First-principles data

[r2SCAN] As2 Ba1 Pd2 Y1 (P-3m1): occupation n_5p per Ba atom = 6.0, occupied Ba 5p band center relative to the Fermi level = -13.38 eV, occupation n_4d per Y atom = 1.9, occupation n_4d per Pd atom = 9.4, occupied Pd 4d band center relative to the Fermi level = -2.94 eV, occupation n_4s per As atom = 1.6
[r2SCAN] Ag1 O6 Te1 Tl2 (R3): density of states at the Fermi level with spin-orbit coupling = 0.22 per eV per atom